First-principles data

BEEF-vdW run on Zr8Ge2C3N3 (space group P-3m1), neutral C antisite on the N site (site 2 of 2), 48-site supercell, all Δμ = 0 relative to the elemental phases (remark: doubtful: it includes the strain energy of another functional's geometry) finished: E_form = 1.0 eV